compound, symmetry, theory, formation enthalpy [eV atom⁻¹]
InGaB2Sb4, Amm2, DFT-HSE06, 0.3
Ag3Cu, I4/mmm, DFT-HSE06, 0.1